First-principles data

Formula	System	Method	Remark	Result
amorphous In-Ga-Zn oxide (In:Ga:Zn = 2:2:1)	Ga atom (bonded to 4 O at 1.80 to 1.89 Å), defect-free, quenched sample 8	LAK on r2SCAN geometries	such values missed their lab check; a learned potential made the glass	⁷¹Ga quadrupole coupling constant (C_Q) 20.3 MHz
Ir_1 on clean TaC(100)	-	RPBE	the same calculation in r2SCAN+rVV10 missed its lab check on barriers	activation energy for adatom hopping along the easiest direction 0.601 eV